Within PBEsol, AlNi₅Pt₆(100) in C2/m (t_film = 6.5 Å) is found to have a DOS near E_F (about ±0.2 eV) of 1.359 states/eV per atom, a spin polarisation of the electronic states near the Fermi level of -58.84 % and a maximum spin magnetic moment on a single atom of 0.794 μ_B.
Ga₂Cu₂LaMg in P3̄m1 was studied in r2SCAN, where its DOS near E_F (about ±0.2 eV) equals 0.536 states/eV per atom.
Within r2SCAN, Al₄Cr in I4/m (remark: doubtful: it relaxed to a cell whose proportions differ from the given one's by over 8%) is found to have a min. optical phonon freq. at Γ (imag. as negative) of 212.3 cm⁻¹.
A neutral Se-on-In antisite (next to 1 Se and 5 Te) in Ga₃In₄Te₆Se in P1̄ (28 atoms per supercell, pure elements as reference) was studied in HSE06 (remark: doubtful: it includes the strain energy of another functional's geometry), where its E_f equals 1.1 eV.
Within r2SCAN, ordered PbS₀.₁₂₅Se₀.₃₇₅Te₀.₅ in R3̄m is found to have a cell parameter a of 8.954 Å and a unit-cell parameter c of 21.90 Å.
Within PBEsol, Ga₂NiSc(001) in Cmcm (t_film = 6.4 Å) is found to have a workfunction of 4.2 eV.
A Pb-on-Sn substitution (site 1 of 2) in ordered Na₀.₅Li₀.₅SnBr₃ in R3 (1 out of 6) was studied in RS-DDH, where its theoretical largest energy gap near the Fermi level equals 4.166 eV and its theoretical energy of the lowest unoccupied state relative to the highest occupied state equals 4.166 eV.
A Cd-on-Al substitution in β1-AlCu₃ in Fm3̄m (doped with 25% cadmium) was studied in HSE06 (remark: doubtful: the k-mesh, or the interpolation on it, may be too coarse), where its DOS near E_F (about ±0.4 eV) equals 0.247 states/eV per atom.